First-principles data

| Compound | Space group | Case | Theory | Result |
|---|---|---|---|---|
| Ga3B3As4Sb2 | P3m1 | on the lattice of Al3B3As4Sb2 | r2SCAN | density of states within about 0.4 eV of the Fermi energy 0.103 states/eV per atom |
| Ag2PbGeS2Se2 | C2, #5 | - | PBEsol | E_form -0.3 eV/atom |
| ScTaB4 | P6/mmm | - | OFR2 | theoretical energy band gap 0.0 eV |
| C2H3AgClN | P21/m, #11 | - | DD-RSH-CAM | theoretical energy band gap 6.2 eV |